r2SCAN run on Mn2CuAs2O8 in P-1, (001) surface, 6.2 Å film finished: mean nearest-neighbor separation = 1.755 Å, slab thickness between the outermost nuclei = 4.786 Å, closest atom–atom distance = 1.664 Å
PBEsol run on In1 Mg2 Nb1 Rh4 in P4/mmm, No. 123, In_{Nb}^{0}, relative to the pure elements, supercell of 32 atoms finished: formation enthalpy = -0.1 eV
r2SCAN run on Al2 As1 In1 Sb2 in Imm2, No. 44, Ga_{Al}, 1 in every 18 substituted finished: computed largest E_g near the Fermi energy = 1.094 eV, computed energy gap between occupied and unoccupied states = 1.094 eV
PBEsol run on Gd2 S5 Sn1 in Pbam, No. 55, Hf_{Gd}, 1 in every 8 substituted finished: lattice parameter along the a axis = 7.575 Å, lattice parameter b = 11.27 Å, c-axis lattice parameter = 3.792 Å, average distance from the dopant site to its 8 nearest neighbors = 2.714 Å, relative variation of the volume per atom = -0.989 %
MACE-MPA-0 (machine-learned potential) run on Al3 Ge2 Sc2 in C2/m, No. 12 finished: bulk modulus K = 88 GPa
r2SCAN run on CoPd2Se4 in C2/m finished: average nearest-neighbor distance around Pd (CN = 7) = 2.644 Å, average nearest-neighbor distance around Co (CN = 7) = 2.504 Å
LDA run on Li2 O3 Zr1(100) in Cmmm, No. 65, film 6.3 angstroms in thickness finished: ionization potential (IP) = 4.7 eV
PBEsol run on Fe1 N2(010) in Pnnm, No. 58, film 11.4 angstroms in thickness finished: electron work function = 4.2 eV
r2SCAN run on Au1 C2 Na1(110) in P4/mmm, No. 123, film 10.5 angstroms in thickness finished: electron affinity = 3.9 eV
r2SCAN run on Br1 Cl5 Rb2 V1 in I4mm, No. 107, Va_{Br}^{0}, relative to the pure elements, supercell of 36 atoms (remark: doubtful: the run may have ended in a false, metastable or unconverged electronic or spin state) finished: formation enthalpy = 0.3 eV
PBEsol run on Au2 Ga1 Te3 in Cc, No. 9, I_{Te} (site 3 of 3), 1 in every 18 substituted finished: substitution energy = -0.1 eV
PBEsol run on mu-Ta6Ni7(10-11), film 12.3 angstroms in thickness finished: D(E) averaged from about 0.2 eV below to about 0.2 eV above E_F = 1.036 states/eV per atom
rev-vdW-DF2+U+SOC run on Ir2 La3 in R-3, No. 148, Gd_{La} (14-fold site), 1 in every 18 substituted finished: D(E) averaged from about 0.4 eV below to about 0.4 eV above E_F = 0.778 states/eV per atom, net spin magnetization integrated over the cell = 7.189 Bohr magnetons, largest single-site spin moment (m_max) = 6.884 Bohr magnetons, largest single-atom μ_orb (magnitude) = 0.007 Bohr magnetons
BEEF-vdW run on Ba3 Pt4 Sn4 in I-43m, No. 217 finished: D(E) averaged from about 0.4 eV below to about 0.4 eV above E_F = 0.653 states/eV per atom
HSE06 run on Al1 As2 B1(11-20) in R3m, No. 160, film 7.3 angstroms in thickness finished: ionization potential (IP) = 5.6 eV
r²SCAN+rVV10 run on Co1 Ni1 Pd1(100) in C2/m, No. 12, film 21.3 angstroms in thickness finished: electron work function = 4.7 eV
LDA run on Sn2Te2Se in R-3m, sheet, 2 layers (remark: doubtful: the k-mesh, or the interpolation on it, may be too coarse) finished: D(E) averaged from about 0.2 eV below to about 0.2 eV above E_F = 0.436 states/eV per atom
HSE06 run on zircon-type LuVO4 in I41/amd, Nb substituting for Lu, 1 in 6 finished: substitution energy = 5.2 eV
PBEsol run on Fe1 Pd9 Ti2 in P4/mmm, No. 123, Nb_{Ti}, 1 in every 8 substituted finished: substitution energy = 0.8 eV
HSE06 run on N1 Si1 Ti2 in P6_3/mmc, No. 194, Bi_{Si}, 1 in every 8 substituted finished: D(E) averaged from about 0.4 eV below to about 0.4 eV above E_F = 0.396 states/eV per atom
r²SCAN+SOC run on La3Au3Zn8 in P-1, neutral Au interstitial, 28-atom cell finished: D(E) averaged from about 0.4 eV below to about 0.4 eV above E_F = 0.458 states/eV per atom
r2SCAN run on CdHg2ZnS4 in I-42m finished: electron band mass = 0.09 mₑ
GAM run on Ca3 Pd4 Sn2 in C2/m, No. 12, Ga_{Sn}, 1 in every 8 substituted (remark: doubtful: it includes the strain energy of another functional's geometry) finished: substitution energy = 0.1 eV
PBEsol run on Ag2ZnSnS3Te in P1, Cl substituting for Te, 1 in 5 (remark: doubtful: the moment doesn't fit the electron count, so bands are partly filled on this k-mesh) finished: net spin magnetization integrated over the cell = 0.722 Bohr magnetons, largest single-site spin moment (m_max) = 0.087 Bohr magnetons
PBEsol run on Co1 Ir3 La18 Ni2 in P-1, No. 2 finished: average nearest-neighbor distance around Ni (CN = 6) = 2.791 Å
r2SCAN run on L12 MnPd3 in Pm-3m, (111) surface, 4.4 Å film finished: largest single-site spin moment (m_max) = 4.225 Bohr magnetons
r2SCAN run on Hf1 Mn2 O8 W1(010) in Cmmm, No. 65, film 3.5 angstroms in thickness (remark: not the ground state) finished: electron affinity = 6.0 eV
TPSS run on InSc3O6 in Cm, Zn substituting for Sc (site 1 of 3), 11.1% Zn finished: net spin magnetization integrated over the cell = 1 Bohr magnetons, largest single-site spin moment (m_max) = 0.184 Bohr magnetons
HSE06 run on ScAlN2 in Pmm2, neutral Al vacancy (site 1 of 3), 48-atom cell, from the pure elements (remark: doubtful: it includes the strain energy of another functional's geometry) finished: formation enthalpy = 9.0 eV
HSE06 run on Ca1 Hg1 Sn1, (10-10)-cut slab, approx. thickness 8 Å, Cd instead of the outermost Hg finished: electron work function = 4.0 eV
MS1 run on Hf4 Sb4 Ta1 in I4/m, No. 87 (remark: doubtful: it includes the strain energy of another functional's geometry) finished: ΔH_mix relative to Hf5Sb4 (I4/m) and Ta5Sb4 (I4/m) = -35.84 meV/atom
WC run on Zr4NiGa in P4/mcc finished: D(E) averaged from about 0.4 eV below to about 0.4 eV above E_F = 1.278 states/eV per atom